r²SCAN predicts that Cs2LaGdO4 in P-3m1 has a ΔEf of -2.79 eV per atom.
r²SCAN predicts that Lu5In3O in I4/mcm has a ΔEf of -1.13 eV per atom.
r²SCAN predicts that Co3PdGa4 in Pmmm has a ΔEf of -0.25 eV per atom.
r²SCAN+U predicts that K6NiSi2O8 in P-1 has a ΔEf of -2.27 eV per atom.
r²SCAN+rVV10 predicts that C14H15NO3S in P21 has a ΔEf of -0.18 eV per atom.
r²SCAN+rVV10 gives Y7Te2 in Pnma a ΔEf of -0.67 eV per atom.
r²SCAN predicts that Pt12AgZn3 in P4/mmm has a ΔEf of -0.28 eV per atom.
r²SCAN gives V3Mo3Sn2 in R32 a ΔEf of -0.11 eV per atom.
r²SCAN+U predicts that Cs4RbNp3O12 in I4/mmm has a ΔEf of -2.60 eV per atom.
r²SCAN+rVV10 predicts that CsAgHfCl6 in P-31c has a ΔEf of -1.90 eV per atom.
r²SCAN predicts that HfNi2Sn2 in P4/nmm has a ΔEf of -0.14 eV per atom.
r²SCAN predicts that Ru2TiAl in P4/mmm has a ΔEf of -0.82 eV per atom.
r²SCAN+rVV10 predicts that C38H30Ge2O2Pt in P-1 has a ΔEf of 0.00 eV per atom.
r²SCAN gives Na4PbF6 in Cmcm a ΔEf of -2.81 eV per atom.
r²SCAN predicts that SrMg8Ag4 in I4/mmm has a ΔEf of -0.16 eV per atom.
r²SCAN+rVV10 gives RhBi4 in P4/nbm a ΔEf of -0.08 eV per atom.
r²SCAN gives NaCuZrTe2S in C2/m a ΔEf of -1.04 eV per atom.
r²SCAN+rVV10 gives C8H8BrNO4S in P-1 a ΔEf of -0.36 eV per atom.
r²SCAN+rVV10 predicts that La4SiTe3 in P2/c has a ΔEf of -1.65 eV per atom.
r²SCAN gives ScPd2 in C2/m a ΔEf of -0.90 eV per atom.
r²SCAN gives Ba2Pt6ZnB in R-3m a ΔEf of -0.67 eV per atom.
r²SCAN+rVV10 gives Ba2SrSiO in P4/mmm a ΔEf of -1.42 eV per atom.
r²SCAN+rVV10 gives ErYO2Br2 in P4mm a ΔEf of -3.29 eV per atom.
r²SCAN+U gives Co2(AsO4)Cl in P21/m a ΔEf of -1.37 eV per atom.